DFT results

ωB97M-V//PBE0-D3(BJ) predicts that the gas-phase reaction SiMe(NMe2)3 → SiMe(NMe2)2 + NMe2 (remark: not checked against measurements) has a DH_298 (bond dissociation enthalpy) of 416.4 kJ mol⁻¹, a G(products) − G(reactants) at 298 K and 1 bar of 355 kJ mol⁻¹, a G(products) − G(reactants) at 500 K and 1 bar of 312 kJ mol⁻¹ and a G(products) − G(reactants) at 700 K and 1 bar of 270 kJ mol⁻¹.

HISS predicts that (O2)_i in amorphous In–Ga–Zn–O (In:Ga:Zn = 4:1:1) (at a site beside a void where it rests at charge 0 as a triplet O2 molecule, with O bonded to no metal, and O bonded to no metal, Fermi level at the conduction band minimum, against O2 gas) (remark: a learned potential made the glass; not checked against measurements, and a related check on crystals missed; without dispersion; one site in one model) has a defect formation energy E^f[X^q] for q = 0 of 0.61 eV, a defect formation energy E^f[X^q] for q = -1 of -0.49 eV and a defect formation energy E^f[X^q] for q = -2 of -0.78 eV.

HSE06-D3(BJ)//r²SCAN+rVV10 with a ωB97M-V cluster correction gives the etch step (*Si)SiBr3 → *SiBr + SiBr2(g) (SiBr2 leaving; once the site has reacted with 2 HBr) on H-terminated Si(100)-(2×1) (one H per dimer atom) (1.18 nm² cell) (remark: not checked against measurements; may include the relief of strain in an etched pit) a reaction energy (to the adsorbed products, before desorption) of 1.13 eV.

DFT (PBEsol) gives adsorbed H* on the (0001) facet of hexagonal Ru (space group P63/mmc, no. 194) (unreconstructed, with the B step (close-packed, with a triangular microfacet), on the vicinal (01-19) surface with terraces 10.5 Å wide on average, between A and B steps in turn, one H per 8.1 Å of step, with H at the step, bonded to 1 Ru of the terrace, 2 Ru of the step's foot and 1 Ru of the step's edge) a vertical distance above the unrelaxed step edge of -0.94 Å, a signed horizontal distance from the ideal, unrelaxed step edge (downhill positive) of 1.65 Å and a d_min(H-Ru) of 1.93 Å.

LAK with a full core hole on r²SCAN geometries predicts that a hydroxyl's O at interstitial H (charge +1) in amorphous In-Ga-Zn oxide (In:Ga:Zn = 4:2:3) (remark: such values missed their lab check; a learned potential made the glass; some sites aren't minima in HSE06; some sites include a lasting rearrangement of the glass) has a shift of the intensity-weighted mean energy of the oxygen K-edge absorption from the same atom's defect-free value, averaged across 16 sites of 1.00 eV, a minimum signed shift among 16 sites of the O K-edge NEXAFS centroid from that of the same atom in the defect-free cell of 0.66 eV, a first-moment (centroid) shift ΔE of the O K-edge absorption versus the same atom in the defect-free host, highest of 16 sites of 1.47 eV, a standard deviation (1σ) of the O K-edge absorption centroid shift over 16 sites of 0.22 eV, a ⟨ΔE_centroid⟩ (O K-edge XAS, same atom with defect minus without, mean over the 3 sites bonded to 2 In and 1 Zn) of 1.16 eV and a ⟨ΔE_centroid⟩ (O K-edge XAS, same atom with defect minus without, mean over the 6 sites bonded to 1 In and 2 Zn) of 0.90 eV.

scalar-relativistic LDA gives an isolated pair of neutral Xe and Re atoms (lowest electronic state found, relative to the separate atoms) (remark: not checked against measurements) a V(r = 0.4 Å) of 8599.2 eV, a V(r = 0.45 Å) of 5959.6 eV, a V(r = 0.5 Å) of 4276.5 eV, a V(r = 0.6 Å) of 2362.6 eV, a V(r = 0.7 Å) of 1360.5 eV and a V(r = 0.8 Å) of 808.2 eV.

r²SCAN + Kubo-Greenwood on PBEsol geometries predicts that randomly placed Si atoms on Mo sites in Mo (space group Im-3m) (12.0 per 100 lattice sites, atoms at rest, averaged over directions) (remark: not checked against measurements) has a residual resistivity ρ0 of 92.4 uOhm cm and a ρ_res/c (c = defect concentration) of 7.7 μΩ cm per % of sites.

r²SCAN+rVV10 gives a polar o-phase (Pca21) ZrO2 (111) film with 8 layers of metal ions and vacuum on both sides (polar axis c, bare) (remark: not checked against measurements; the k-mesh can miss a band edge) an electron affinity χ of the positively poled surface, referenced to the bulk conduction band minimum of 1.76 eV and a bulk-based EA of the negatively polarized surface of 4.31 eV.

LAK on r²SCAN geometries gives an H atom (of a hydroxyl; nearest O at 0.991 and 1.78 Å; its O has Zn at 2.00 Å (which has 3 O), Zn at 2.11 Å (4 O), Zn at 2.16 Å (5 O)) at interstitial H (charge -1; as a hydroxyl; nearest metals Zn at 2.3 Å, Zn at 2.6 Å, Zn at 2.6 Å, In at 2.7 Å and Ga at 3.0 Å) in amorphous In-Ga-Zn oxide (In:Ga:Zn = 5:1:3) (remark: such values missed their lab check, which had only other elements; a learned potential made the glass; it may ionize in a larger cell; metals trap two of the electrons, and in HSE06 such forms are almost never as stable as charge +1) a quadrupolar coupling C_Q(²H) of 0.219 MHz and a ηQ of 0.05.

DFT (r2SCAN) gives an O atom (bonded to 2 In, 1 Ga and 1 Zn; 2.64 Å from the defect) at an O vacancy holding one H (charge +1; as H on metal; the missing O was bonded to 2 In and 1 Zn; nearest metals In at 1.9 Å, Zn at 2.3 Å, In at 2.6 Å, Ga at 2.9 Å and Ga at 3.3 Å) in a-In–Ga–Zn–O with cation ratio In:Ga:Zn = 3:2:1 (remark: not checked against measurements; a learned potential made the glass; includes a lasting rearrangement of the glass; without the cell's charged background, about 0.2 eV higher per unit of positive charge; with the core hole its sign may differ) an O 1s binding energy shift in the initial-state approximation, relative to the O mean in the pristine film of 0.00 eV and a change in the atom's initial-state O 1s binding energy on introducing the defect of 0.38 eV.

ωB97M-V//ωB97X-D3(BJ) predicts that the gas-phase dissociative ionization e⁻ + ZnEt(OEt) → Zn(OEt)⁺ + C2H5 + 2 e⁻ (remark: not checked against measurements) has an Eth (thermochemical, 0 K) of 11.13 eV.

DFT (r2SCAN) gives wurtzite-structure AlN with 16.7% of its cation sites occupied by Er (stress-free, one quasi-random Al40Er8N48 cell) (remark: the same calculation in r2SCAN+rVV10 missed its lab check) a kt^2 of 9.6 %.